Calculated properties

Within MS1, monoclinic tantalum chromium niobium carbide (TaCrNb2C4) [C2/m] is found to have a density of states within about 0.2 eV of the Fermi level of 0.321 states/eV per atom, a spin polarisation near the Fermi level of -1.14 % and a largest spin moment on one atom of 2.281 μB.